{"formula": "initially clean Ru(0001) after adsorption of 11.9 O atoms per nm²", "case": "0.76 nm² cell", "xc": "r2SCAN+rVV10", "remark": "from a provisional projection", "mean O-Ru ICOHP (added O bonded to 3 Ru, in an hcp hollow) [eV]": -3.54, "mean O-Ru bond order ICOBI (added O bonded to 3 Ru, in an hcp hollow)": 0.49}